- Mn2FeAl [P4mm]: DFT (r2SCAN) states at the Fermi level 0.47 per eV per atom
- AgMg₂SnSe₄ [I4̄2m, No. 121]: r2SCAN+rVV10 states at the Fermi level 0.31 per eV per atom
- Sc₃CrAl₃Ge₂ [P6̄2m, No. 189]: DFT (r2SCAN) states at the Fermi level 0.28 per eV per atom
- La₄Sb₂PN₂ [C2/m, No. 12]: r2SCAN+rVV10 states at the Fermi level 0.28 per eV per atom